formula, space group, system, functional, remark, result
tetragonal Cu6PdPt, "P4/mmm, tetragonal", -, DFT (PBEsol), -, density of states within about 0.4 eV of the Fermi level 0.439 states/eV per atom
Mn3Co5, Pmm2, -, DFT (PBEsol), doubtful, density of states within about 0.4 eV of the Fermi level 1.236 states/eV per atom; spin polarisation near the Fermi level -2.54 %; shear modulus (Hill average) 148.6 GPa; Young's modulus (Hill average) 375.3 GPa; highest zone-centre vibration of the computed cell 313.4 cm⁻¹; largest spin moment on one atom 1.501 μB
triclinic PtTeSeS3, "P1, triclinic", -, optB88-vdW, -, density of states within about 0.4 eV of the Fermi level 0.258 states/eV per atom
B2 GaRh, -, "neutral rhodium monovacancy (VRh), 32-atom cell", DFT (PBEsol), -, density of states within about 0.4 eV of the Fermi level 0.350 states/eV per atom
tetragonal GaZnPt12Ti2, "I4/mmm, tetragonal", -, AM05, -, density of states within about 0.4 eV of the Fermi level 0.548 states/eV per atom
trigonal Zr2S, "P-3m1, trigonal", -, r2SCAN meta-GGA, -, density of states within about 0.4 eV of the Fermi level 0.432 states/eV per atom; shear modulus (Hill average) 53.65 GPa; Young's modulus (Hill average) 141.1 GPa; elastic constant C11 193.7 GPa; elastic constant C12 80.18 GPa; elastic constant C13 98.96 GPa
hexagonal AlTi2, "P6_3/mmc, hexagonal", "neutral titanium monovacancy (VTi) (11-fold site), 36-atom cell", HSE06 hybrid DFT, -, density of states within about 0.4 eV of the Fermi level 0.706 states/eV per atom
cubic CaSrBa2, "F-43m, cubic", -, r2SCAN meta-GGA, -, density of states within about 0.4 eV of the Fermi level 1.389 states/eV per atom
orthorhombic MoTa7, "Cmmm, orthorhombic", -, r2SCAN meta-GGA, -, density of states within about 0.4 eV of the Fermi level 1.158 states/eV per atom
orthorhombic Co2Sc5As, "Fmmm, orthorhombic", "arsenic-site germanium (GeAs), 1 in 4", DFT (PBEsol), -, density of states within about 0.4 eV of the Fermi level 1.031 states/eV per atom
hexagonal AlNb4GeC2, "P-6m2, hexagonal", -, HSEsol, -, density of states within about 0.4 eV of the Fermi level 0.317 states/eV per atom
Ni2In2Bi, P3m1, "neutral Ni interstitial, 30-atom cell", AM05, -, density of states within about 0.4 eV of the Fermi level 0.493 states/eV per atom
orthorhombic Ga4NiRuY2, "Amm2, orthorhombic", "neutral hydrogen interstitial (H_{i}), 32-atom cell", HSE06 hybrid DFT, -, density of states within about 0.4 eV of the Fermi level 0.448 states/eV per atom
tetragonal CoIr2Nb, "P4/mmm, tetragonal", "cobalt-site manganese (MnCo), 1 in 8", r2SCAN+rVV10, -, density of states within about 0.4 eV of the Fermi level 0.667 states/eV per atom; spin polarisation near the Fermi level -8.28 %; net spin moment of the cell 11.73 μB; largest spin moment on one atom 3.465 μB
monoclinic GaY6Te5, "C2/m, monoclinic", -, r2SCAN meta-GGA, -, density of states within about 0.4 eV of the Fermi level 0.426 states/eV per atom
MgScGa, P31m, "Cd substituting for Ga (next to 6 Mg and 3 Sc), 1 in 9", HSE06 hybrid DFT, -, density of states within about 0.4 eV of the Fermi level 0.249 states/eV per atom